Calculated properties

Formula & Space group & Functional & ρ$_{calc}$ [g/cm^3] & ΔE vs. competing phases [meV per atom] & Cohesion energy [eV/atom] \\
\hline
Ag1 Cr2 K3 O8 & P$\bar{3}$m1, trigonal & r²SCAN+rVV10 & 3.54 & -2 & 4.52 \\